r2SCAN+rVV10 predicts that Mo(110) under a methylated silica monolayer that faces it with 4 hydroxyl groups per Si8O12 cell (model low-k dielectric) (remark: an idealized interface) has a min. Mo–H distance, d_min of 2.63 Å, a min. Mo–O distance, d_min of 2.25 Å, a min. Mo–Si distance, d_min of 3.65 Å, a work function including the monolayer's own dipole of 2.75 eV and a Bader charge of the monolayer per cell of -0.33 e.